Calculated properties

formula; symmetry; case; theory; remark; result
WGa2OF5; I4mm; -; SOGGA11; doubtful: the average over energy may be far from the value at the Fermi level itself, and can even change the other way; density of states N(E) averaged over approximately EF ± 0.2 eV 0.598 states/eV per atom
Co3Au3Sn2; Pm; -1% uniaxial strain along [010]; HSE06; doubtful: the cells may be in different spin or electronic states, so their differences needn't come from the stated change; "density of states N(E) averaged over approximately EF ± 0.4 eV 0.281 states/eV per atom; maximum atom-resolved spin moment 1.912 Bohr magnetons"
IrCo5; P4/mmm, #123; (001) in-plane biaxial strain of -1%; OFR2; -; theoretical band gap 0.00 eV
C12H10P2Te2; P1; -; LDA; -; me* 2.90 m0
GaKC2O6; R-3, #148; -; WC; doubtful; directionally averaged hole effective mass (harmonic mean) 4.477 m0
In2Pd4GdMg; R-3m, #166; -; GGA-PBEsol; -; "ρ 9.801 g cm⁻³; average nearest-neighbour interatomic distance 2.748 Å; lattice constant a 4.648 Å; cell length c 22.73 Å; average Gd-site bond length (14 nearest neighbors) 3.073 Å"
CeAg3Sb2; P-3m1; -; r²SCAN; -; net spin moment 0.17 μB/atom
MgNdPO; R-3m, #166; (11-20) in-plane biaxial strain of -0.8%; GGA-PBEsol; -; "cell length c 30.66 Å; ρ 4.943 g cm⁻³; average nearest-neighbour interatomic distance 2.377 Å; minimum first-shell coordination distance d_min of Mg 2.468 Å; maximum distance from Mg to its first-shell neighbors 2.988 Å; relative change in the (11-20) interplanar spacing 0.667 %"